Simulation summary

r2SCAN+rVV10 run on orthorhombic HgSb2 in Cmcm finished: ε″ (interband, 0.5 eV) = 49, ε″ (interband, 0.75 eV) = 26, ε″ (interband, 1 eV) = 28, ε″ (interband, 1.25 eV) = 35, ε″ (interband, 1.5 eV) = 36, ε″ (interband, 2 eV) = 35
r²SCAN run on PtGeSb in P21/c finished: ε″ (interband, 3 eV) = 30, ε″ (interband, 5 eV) = 10
r²SCAN run on triclinic Ti2Nb6Mo in P-1 finished: ε″ (interband, 3 eV) = 17, ε″ (interband, 5 eV) = 15
r²SCAN run on monoclinic Ba2Ag2Al3 in C2/m finished: ε″ (interband, 3 eV) = 9.6, ε″ (interband, 5 eV) = 4.8